DFT results

According to HSE06, Zr3Au4Sn4 (I-42m) has a calculated smallest direct band-gap energy Eg,dir of 1.16 eV and a calculated band gap with SOC of 0.59 eV. According to r2SCAN, against HSE06's band edges, a N-on-O substitution in Zr4O4Se3S (R3) has a donor energy level below the bottom of the conduction band of 2.44 eV, an acceptor transition level of the dopant relative to the valence-band maximum of 0.62 eV and a deepest defect transition level, from the nearer of the VBM and CBM of 0.62 eV. According to r2SCAN, a (10-14) slab of CoAl2VO6 (R3) (remark: may be polar) has a surface energy per unit area of 1.3 J/m². At the r2SCAN level, Ti2Au3C (P6_3/mmc) shows a volume of 15 A^3/atom. At the r2SCAN level, Bi6VO12 (R-3) shows a volume of 15 A^3/atom. At the r2SCAN+rVV10 level, AgSbSe2 (P4/mmm) shows a calculated density of 6.93 g/cm3, an energy relative to the most stable decomposition products of 73 meV per atom, an energy of cohesion of 2.98 eV/atom and a DOS at the Fermi level of 0.19 per eV per atom. As measured, AgSbSe2 (halite, Fm-3m) has a density of 6.6 g/cm³. According to r2SCAN+rVV10, ordered LiPd2Ge0.5Si0.5 (P2_1/m) has a calculated density of 8.52 g/cm3, an energy relative to the most stable decomposition products of 0 meV per atom, an energy of cohesion of 4.36 eV/atom and a DOS at the Fermi level of 0.36 per eV per atom. At the r2SCAN+D4 level, Sc6AsTe7I7 (R32) shows a magnetic moment per atom of 0.0 Bohr magnetons per atom.